First-principles data

monoclinic (P21/c) Hf0.5Zr0.5O2 with Ti on 37.5% of the cation sites, stress-free, one quasi-random Ti12Hf10Zr10O64 cell by r2SCAN+rVV10 -> mean Bader net atomic charge on titanium 2.35 e, mean Bader net atomic charge on hafnium 2.72 e, mean Bader net atomic charge on zirconium 2.68 e, mean Bader net atomic charge on oxygen -1.28 e
monoclinic (P21/c) Hf0.5Zr0.5O2 with Ti on 6.25% of the cation sites, clamped to the polar phase's (111) plane at +1% biaxial strain, in its own lowest orientation, one quasi-random Hf15Zr15Ti2O64 cell by r2SCAN+rVV10 -> mean Bader net atomic charge on titanium 2.35 e, mean Bader net atomic charge on hafnium 2.72 e, mean Bader net atomic charge on zirconium 2.68 e, mean Bader net atomic charge on oxygen -1.34 e
ZrO2:Ti (Pca2₁, Ti on 6.25% of cation sites), (001) film at +1% biaxial strain, one quasi-random Zr30Ti2O64 cell by r2SCAN+rVV10 -> mean Bader net atomic charge on titanium 2.35 e, mean Bader net atomic charge on zirconium 2.69 e, mean Bader net atomic charge on oxygen -1.33 e
tetragonal (P42/nmc) Hf0.5Zr0.5O2 doped with 12.5 at.% Ti (cation basis), clamped to the polar phase's (111) plane at 0% biaxial strain, in its own lowest orientation, one quasi-random Hf14Zr14Ti4O64 cell by r2SCAN+rVV10 (remark: the tetragonal cell is distorted, and is tetragonal only on average) -> mean Bader net atomic charge on titanium 2.35 e, mean Bader net atomic charge on hafnium 2.73 e, mean Bader net atomic charge on zirconium 2.70 e, mean Bader net atomic charge on oxygen -1.33 e
monoclinic (P21/c) Hf0.5Zr0.5O2 with Ti on 6.25% of the cation sites, stress-free, one quasi-random Hf15Zr15Ti2O64 cell by r2SCAN+rVV10 -> mean Bader net atomic charge on titanium 2.35 e, mean Bader net atomic charge on hafnium 2.72 e, mean Bader net atomic charge on zirconium 2.68 e, mean Bader net atomic charge on oxygen -1.34 e
HfO2:Ti (Pca2₁, Ti on 6.25% of cation sites), clamped to the polar phase's (001) plane at -3% biaxial strain, in its own lowest orientation, one quasi-random Hf30Ti2O64 cell by r2SCAN+rVV10 -> mean Bader net atomic charge on titanium 2.36 e, mean Bader net atomic charge on hafnium 2.73 e, mean Bader net atomic charge on oxygen -1.35 e